{"compound": "non-crystalline SiO2 with 4.1 surface OH groups per square nanometer", "system": "reaction O-H* + RuCpEt(CO)2 → O-RuEt(CO)2* + CpH (RuCpEt(CO)2 = dicarbonyl(cyclopentadienyl)(ethyl)ruthenium), 1.45 nm² of surface per supercell", "method": "r2SCAN+rVV10", "remark": "this method missed its lab check on barriers; one patch of a glass that a learned potential made; the reference surface relaxed to a lower form; the slab has a lower form", "transition-state energy referenced to the reactants at infinite separation [eV]": 0.49}
{"compound": "clean W(110)", "system": "reaction [S]* + Mo(PhEt)2 → [S]Mo(PhEt)* + PhEt (Mo(PhEt)2 = bis(ethylbenzene)molybdenum) at a full inhibitor layer of butanethiol (bound by BuSH → C4H9* + S* + ½ H2; 2.7 per nm²), 1.48 nm² of surface per supercell", "method": "r2SCAN+rVV10", "remark": "not checked against measurements; a structure isn't fully relaxed; from a constrained structure, not a true saddle", "transition-state energy referenced to the reactants at infinite separation [eV]": 1.55}
{"compound": "clean Ru(0001)", "system": "reaction [C6H6N]* + AlMe3 → Me* + [C6H6N]AlMe2* (AlMe3 = trimethylaluminium) at a full inhibitor layer of aniline (bound by aniline → C6H6N* + ½ H2; 1.9 per nm²), 1.57 nm² of surface per supercell", "method": "r2SCAN+rVV10", "remark": "not checked against measurements; a higher saddle may lie on the way; from a constrained structure, not a true saddle", "transition-state energy referenced to the reactants at infinite separation [eV]": -1.17, "activation barrier from the adsorbed state [eV]": 0.40}
{"compound": "amorphous Si3N4 with surface densities of 4.3 NH2 and 4.3 NH per nm²", "system": "reaction [C7H5O2]* + Ru(tmm)(CO)3 → [C7H5O2]Ru(tmm)(CO)2* + CO (Ru(tmm)(CO)3 = tricarbonyl(trimethylenemethane)ruthenium) at a full inhibitor layer of benzoic acid (bound by PhCOOH + NH2* → C7H5O2* + NH3; 4.3 per nm²), 1.16 nm² of surface per supercell", "method": "optB88-vdW//r2SCAN+rVV10", "remark": "not checked against measurements; from a constrained structure, not a true saddle; its edge-sharing tetrahedra may be unusually reactive; one patch of a glass that a learned potential made; the slab has a lower form", "transition-state energy referenced to the reactants at infinite separation [eV]": 4.84, "activation barrier from the adsorbed state [eV]": 5.52}
{"compound": "amorphous HfO2 with 6.7 OH per nm²", "system": "reaction O-[C4H12NSi]* + HfCl4 → O-HfCl3* + [C4H12NSi]Cl at a full inhibitor layer of bis(dimethylamino)dimethylsilane (bound by SiMe2(NMe2)2 + H* → SiC4H12N* + C2H7N; 1.7 per nm²), 1.19 nm² cell", "method": "ωB97M-V//r2SCAN+rVV10", "remark": "not checked against measurements; an unconfirmed saddle; one patch of a glass that a learned potential made", "transition-state energy referenced to the reactants at infinite separation [eV]": 0.76, "activation barrier from the adsorbed state [eV]": 3.28}
{"compound": "amorphous Al2O3 network", "system": "reaction Al-O + H2O → Al-OH + H-O of one molecule with one Al-O bond, attack on the Al of one AlO5 unit, at a 1.83 Å bond selected for a low-lying TS and product, leaving O shared by 3 Al at 118° and 148° to that bond", "method": "r2SCAN on r2SCAN+rVV10 geometries", "remark": "barely checked against measurements; a learned potential made the glass; other bonds change too; probably about 0.2 eV too low, to judge by coupled cluster on molecules; the search is unsure in glasses with a metal; includes a lasting rearrangement of the glass", "E_TS (vs. free gas + empty glass) [eV]": -0.67}
{"compound": "porous carbon-doped oxide (SiCOH) with a methyl-to-silicon ratio of 2:3 (Si27C18O45H54 supercell)", "system": "reaction Si-O + NH3 → Si-NH2 + H-O of one molecule with one Si-O bond, mean of representative bonds, n = 3", "method": "r2SCAN on r2SCAN+rVV10 geometries", "remark": "barely checked against measurements; the glass is a bond-switching model; probably about 0.2 eV too low, to judge by coupled cluster on molecules", "E_TS (vs. free gas + empty glass) [eV]": 1.76, "activation energy relative to the molecule's lowest-energy state next to the bond [eV]": 1.77}
{"compound": "clean Cu(111)", "system": "reaction [C2H3O2]* + Ru(dmbd)(CO)3 → [C2H3O2]Ru(dmbd)(CO)2* + CO (Ru(dmbd)(CO)3 = tricarbonyl(2,3-dimethylbutadiene)ruthenium) at a full inhibitor layer of acetic acid (bound by AcOH → C2H3O2* + ½ H2; 6.7 per nm²), 1.48 nm² of surface per supercell", "method": "rev-vdW-DF2//r2SCAN+rVV10", "remark": "not checked against measurements; an unconfirmed saddle", "transition-state energy referenced to the reactants at infinite separation [eV]": 1.56, "activation barrier from the adsorbed state [eV]": 1.92}
{"compound": "clean Ge(001)-2×1", "system": "reaction PH3(g) → PH2* + H* (dissociative adsorption; PH2 goes to the Ge atom and H to the P atom) at the two atoms of one dimer (bare Ge and bare P), 2.56 nm² cell", "method": "HSE06-D3(BJ)//r2SCAN+rVV10", "remark": "r2SCAN+rVV10 missed its lab check on barriers; its electronic state is in doubt", "apparent barrier referenced to separated reactants [eV]": -0.10, "reverse barrier [eV]": 1.34}
{"compound": "bare TiN(100)", "system": "reaction Ru(EtCp)(dmpd) → Ru(dmpd)* + EtCp* (Ru(EtCp)(dmpd) = (2,4-dimethylpentadienyl)(ethylcyclopentadienyl)ruthenium) at a full inhibitor layer of ethanol (bound by EtOH → C2H5O* + ½ H2; 6.7 per nm²), less one molecule per cell,, 1.78 nm² cell", "method": "rev-vdW-DF2//r2SCAN+rVV10", "remark": "not checked against measurements; a surface atom is drawn up, over an unknown barrier; from a constrained structure, not a true saddle; its electronic state is in doubt", "transition-state energy referenced to the reactants at infinite separation [eV]": 4.06, "activation barrier from the adsorbed state [eV]": 4.67, "TS energy on the inhibited surface relative to that on the uninhibited surface, each at its best site [eV]": 3.45}
{"compound": "bare Mo(110)", "system": "reaction Mo(CO)6 → Mo(CO)5* + CO*, 1.12 nm² cell", "method": "rev-vdW-DF2//r2SCAN+rVV10", "remark": "r2SCAN+rVV10 missed its lab check on barriers; a higher saddle may lie on the way", "transition-state energy referenced to the reactants at infinite separation [eV]": -4.62}
{"compound": "amorphous Na2Si2O5", "system": "reaction Si-O + H2O → Si-OH + H-O of one molecule with one Si-O bond, at one 1.63 Å bond picked as typical, with the attacked Si bonded to 4 O, and the leaving O to 2 Si and 1 Na at angles of 117° and 122° to the bond", "method": "rev-vdW-DF2 on r2SCAN+rVV10 geometries", "remark": "barely checked against measurements; a learned potential made the glass; other bonds change too; probably about 0.2 eV too low, to judge by coupled cluster on molecules; the search is unsure in glasses with a metal; the highest of 2 saddles; a higher saddle may lie on the way", "E_TS (vs. free gas + empty glass) [eV]": 1.28}
{"compound": "clean Si(001)-2×1", "system": "reaction H2O(g) → OH* + H* (dissociative adsorption) at neighbouring atoms of two dimers in one row (bare Ge and bare Ge), 2.36 nm² cell", "method": "rev-vdW-DF2//r2SCAN+rVV10", "remark": "r2SCAN+rVV10 missed its lab check on barriers; a state with two lone dangling bonds may have a lower, spin-polarized form", "apparent barrier referenced to separated reactants [eV]": 0.24, "reverse barrier [eV]": 0.92}
{"compound": "amorphous SiOₓ with x = 1.75 (modelled as Si40O70)", "system": "reaction Si-O + HF → Si-F + H-O of one molecule with one Si-O bond, lowest found in a search over such bonds", "method": "PBE0-D3(BJ) on r2SCAN+rVV10 geometries", "remark": "barely checked against measurements; the glass is a bond-switching model; probably about 0.2 eV too low, to judge by coupled cluster on molecules", "E_TS (vs. free gas + empty glass) [eV]": 0.31}
{"compound": "non-crystalline Ta2O5 with 4.7 surface OH groups per square nanometer", "system": "reaction O-H* + HfCl4 → O-HfCl3* + HCl at a full inhibitor layer of bis(dimethylamino)dimethylsilane (bound by SiMe2(NMe2)2 + H* → SiC4H12N* + C2H7N; 3.1 per nm²), less one molecule per cell,, 1.27 nm² of surface per supercell", "method": "r2SCAN+rVV10", "remark": "not checked against measurements; one patch of a glass that a learned potential made; other bonds change too; the slab has a lower form", "transition-state energy referenced to the reactants at infinite separation [eV]": -0.32, "TS energy on the inhibited surface relative to that on the uninhibited surface, each at its best site [eV]": 1.05, "reaction energy between isolated reactants and isolated products [eV]": -0.20}
{"compound": "bare Pnma-NiSi(010) (b < a, c)", "system": "reaction Ru(tmm)(CO)3 → Ru(tmm)(CO)2* + CO* (with further changes of bonds; Ru(tmm)(CO)3 = tricarbonyl(trimethylenemethane)ruthenium), 1.13 nm² of surface per supercell", "method": "RPBE//r2SCAN+rVV10", "remark": "r2SCAN+rVV10 missed its lab check on barriers; the slab has a lower form", "transition-state energy referenced to the reactants at infinite separation [eV]": 0.89}
{"compound": "amorphous TiSi2O6", "system": "reaction Ti-O + H2O → Ti-OH + H-O of one molecule with one Ti-O bond, at one 2.18 Å bond picked for a low transition state and for a low product, with the attacked Ti bonded to 6 O, and the leaving O to 3 Ti at angles of 92° and 98° to the bond", "method": "r2SCAN+rVV10", "remark": "barely checked against measurements; a learned potential made the glass; other bonds change too; probably about 0.2 eV too low, to judge by coupled cluster on molecules; the search is unsure in glasses with a metal", "E_TS (vs. free gas + empty glass) [eV]": -0.59, "activation energy relative to the molecule's lowest-energy state next to the bond [eV]": 0.51}
{"compound": "NH2/NH3-terminated AlN(0001), with NH2 on 3/4 and NH3 on 1/4 of the topmost Al atoms", "system": "reaction MoO2Br2 → MoO2Br2* (in which the surface's N-H bond parts), 1.00 nm² of surface per supercell", "method": "HSE06-D3(BJ)//r2SCAN+rVV10", "remark": "r2SCAN+rVV10 missed its lab check on barriers; the polar slab has an unscreened field", "transition-state energy referenced to the reactants at infinite separation [eV]": -0.17}
{"compound": "non-crystalline TiO2 with 4.1 surface OH groups per square nanometer", "system": "reaction Ru(tmm)(CO)3 → Ru(tmm)(CO)2* + CO (Ru(tmm)(CO)3 = tricarbonyl(trimethylenemethane)ruthenium) at a full inhibitor layer of ethanol (bound by EtOH + OH* → C2H5O* + H2O; 4.1 per nm²), less one molecule per cell,, 1.46 nm² of surface per supercell", "method": "r2SCAN+rVV10", "remark": "not checked against measurements; an unconfirmed saddle; one patch of a glass that a learned potential made", "transition-state energy referenced to the reactants at infinite separation [eV]": 1.11, "activation barrier from the adsorbed state [eV]": 1.74, "TS energy on the inhibited surface relative to that on the uninhibited surface, each at its best site [eV]": 0.13}